First-principles data

- LiSc2NbO6 (space group R3): DFT (PBEsol) optical transition energy (median) 7.575 eV
- Mg4ZnS5 (magnesium zinc sulfide) (space group R-3m), in the Mg4ZnSe5 lattice: r2SCAN meta-GGA optical transition energy (median) 6.281 eV
- silver aluminum oxide (space group Pna2_1), +1% isotropic strain within the (001) plane: DFT (PBEsol) optical transition energy (median) 7.202 eV, total energy per atom referenced to zero strain 0.931 meV/atom, average in-plane normal stress (+ tensile, − compressive) 1.323 GPa
- MgK2SiTeSe3 (space group Cm), in the MgTl2SiTeSe3 lattice: AK13 optical transition energy (median) 7.106 eV
- chalcopyrite ZnSnP2 (space group I-42d), -2% biaxial strain in the (001) plane: r2SCAN meta-GGA optical transition energy (median) 4.399 eV, total energy per atom referenced to zero strain 7.039 meV/atom, average in-plane normal stress (+ tensile, − compressive) -2.510 GPa
- Zn4PbGeO8 (space group C2/m): DFT (PBEsol) optical transition energy (median) 6.910 eV
- CaSn2S3 (calcium tin sulfide) (space group P-3m1), at 4.5 GPa: DFT-LDA optical transition energy (median) 3.190 eV
- CsBrI6 (space group R-3m): HLE16 optical transition energy (median) 2.663 eV
- CsNa2CdF5 (cesium sodium cadmium fluoride) (space group Immm): r2SCAN meta-GGA optical transition energy (median) 13.96 eV
- LaCu2BiO2S2 (space group Cmm2): r2SCAN meta-GGA optical transition energy (median) 5.492 eV
- SbGaO3 (space group Pnma), in the SbInO3 lattice: DFT (PBEsol) optical transition energy (median) 5.575 eV
- NaGaTe2 (sodium gallium telluride) (space group P-4m2), +1% isotropic strain within the (001) plane: HSE06+BSE optical transition energy (median) 3.994 eV